θ-Al2O3, oxygen-site nitrogen, charge +2, spin 1/2, on the O site with 3 Al at a mean 1.83 Å, about C1 symmetry, nucleus: Al with 5 O at 1.85 to 2.01 Å and 1 N at 2.08 Å, 2.08 Å from the atom with the most spin
functional: PBEsol on HSE06 geometries
²⁷Al C_Q: -2.52 MHz
atomic spin population (Voronoi partitioning): 0.001 electrons

wurtzite AlN [P63mc], vacancy of Al next to interstitial H, charge 0, spin 1, about Cs symmetry, nucleus: Al with 4 N at 1.84 to 1.92 Å, 4.55 Å from the atom with the most spin
functional: DFT-HSE06
²⁷Al C_Q: -5.28 MHz
asymmetry parameter η: 0.48
atomic spin population (Voronoi partitioning): 0.002 electrons
s contribution to the site's PAW-sphere spin magnetisation: -0.001 electrons
atomic d spin population ρ_d (PAW sphere): 0.002 electrons